Computed values

PBE gives ordered InGa0.5Al0.5O3 in R3 (under biaxial strain of +0.8% in the (0001) plane) a mean electron effective mass of 0.20 electron masses.
PBEsol predicts that ordered ScTa0.5Nb0.5O4 in P2 (under uniaxial strain of -1.2% in the [100] direction) has a mean electron effective mass of 1.94 electron masses.
PBEsol predicts that Ba3ZrTi2O9 in P4mm has a mean electron effective mass of 0.63 electron masses.
PBEsol predicts that Ga5AlP3As3 in Pmm2 (under uniaxial strain of +1% in the [001] direction) (remark: doubtful) has a mean electron effective mass of 0.16 electron masses.
PBE+D3(BJ) gives ordered Ga0.75Al0.25P0.75As0.25 in Cm (under biaxial strain of +3% in the (001) plane) a mean electron effective mass of 0.09 electron masses.
r²SCAN predicts that rhombohedral BiAlO3 (under biaxial strain of -3% in the (0001) plane) has a mean electron effective mass of 0.37 electron masses.
LDA predicts that β-tin monosulfide in Cmcm (remark: doubtful: the gap is so narrow that the bands may be inverted) has a mean electron effective mass of 0.20 electron masses. When SnS (Pnma) is measured, the electron mass is 0.45 m_e (density-of-states, approximate).
rev-vdW-DF2 predicts that SbCl3 in R-3 (at 1 GPa) has a mean electron effective mass of 1.18 electron masses.
PBE gives CsCrP2Te7 in C2 (remark: doubtful: the gap is so narrow that the bands may be inverted) a mean electron effective mass of 0.24 electron masses.
PBE gives Al3PAsSb in P3m1 a mean electron effective mass of 0.15 electron masses.
PBE predicts that ordered Cd0.25Hg0.25Zn0.5S in P3m1 (under 6 GPa) has a mean electron effective mass of 0.12 electron masses.
LDA gives ordered GeS0.5Se0.5 in P2_1/m a mean electron effective mass of 0.24 electron masses.
PBEsol gives HfTi3O8 in P2 (+2% biaxial strain in the (001) plane) (remark: doubtful) a mean electron effective mass of 2.53 electron masses.
PBE+D4 gives wurtzite cadmium sulfide in P6_3mc a mean electron effective mass of 0.13 electron masses. In the lab, it shows an electron mass of 0.21 m_e (hexagonal).
LDA predicts that Sr2ScTaO6 in P4/mmm (sheared by +5.4% between the [110] and [001] axes) (remark: doubtful) has a mean electron effective mass of 0.40 electron masses.
PBE predicts that zinc-blende InP in F-43m (-1.2% biaxial strain in the (001) plane) has a mean electron effective mass of 0.06 electron masses. Measurements on unstrained InP (zincblende, F-43m) find an electron mass of 0.08 m_e (298 K).
PBE+D3(BJ) gives a two-dimensional crystal of CdSnBr6 (same cell size and shape as ZnSnBr6) (remark: doubtful) a mean electron effective mass of 1.96 electron masses.
PBE+D3 predicts that cubic potassium hexafluorosilicate in Fm-3m (under uniaxial strain of +1.6% in the [001] direction) has a mean electron effective mass of 0.57 electron masses.
r²SCAN predicts that HgZn5Te6 in Cm (-3% (100) biaxial strain, out-of-plane dimension fixed) has a mean electron effective mass of 0.11 electron masses.
PBEsol predicts that ordered Sn0.125Ge0.875S0.25Se0.75 in Pm (under biaxial strain of -1.6% in the (001) plane) (remark: doubtful: the gap is so narrow that the bands may be inverted) has a mean electron effective mass of 0.23 electron masses.
PBE gives Ba2SbTaS6 in R-3 a mean electron effective mass of 0.17 electron masses.
PBEsol gives Sr2BiNbO6 in Amm2 a mean electron effective mass of 1.68 electron masses.
PBE predicts that ordered Sn0.25Ge0.25Si0.5O2 in P2/m has a mean electron effective mass of 0.28 electron masses.
PBE gives ordered PbHf0.5Zr0.5O3 in P4mm (under biaxial strain of +1% in the (100) plane) a mean electron effective mass of 0.32 electron masses.
PBEsol gives HgBe3S4 in Pm (under 4.5 GPa) a mean electron effective mass of 0.43 electron masses.
LDA gives LuZn3PAs2 in P-6m2 (+1% uniaxial strain along [0001]) a mean electron effective mass of 0.09 electron masses.
PBEsol predicts that ordered Cd0.5Zn0.5S in P3m1 (under biaxial strain of +2% in the (0001) plane) has a mean electron effective mass of 0.14 electron masses.
r²SCAN predicts that ordered Mg0.5Zn0.5SnO3 in R3 (under 6 GPa) has a mean electron effective mass of 0.28 electron masses.
PBE+D3 predicts that ordered Ga0.5Al0.5Sb in P3m1 (under uniaxial strain of +0.75% in the [11-20] direction) has a mean electron effective mass of 0.04 electron masses.
PBEsol gives NaBrF2 in R-3m a mean electron effective mass of 0.90 electron masses.
LDA predicts that ordered Sn0.25Ge0.75O2 in C2/m ([001] axis strained by +1%, remaining dimensions unchanged) has a mean electron effective mass of 0.22 electron masses.
r²SCAN predicts that Li8S3O in Pm-3m (under biaxial strain of +0.75% in the (001) plane) has a mean electron effective mass of 0.46 electron masses.